Formula, Case, Functional, Wiberg index of the scissile Si–O bond to the leaving group, Charge of the central Si in Knizia's intrinsic atomic orbital scheme [e], IAO charge q(O) of the leaving atom [e], Forming-bond Si–O Wiberg index
first transition state in the aqueous cleavage of the Si-O bond of Si(OH)3-OB(OH)3⁻ (a cluster model of borosilicate glass) by water (helped by H3PO4), "3 further explicit waters, etchant at 1 mol/L, associative path; at this point: Si-O forms and H transfer", ωB97M-V/SMD//B3LYP-D4, 0.54, 1.90, -0.75, 0.24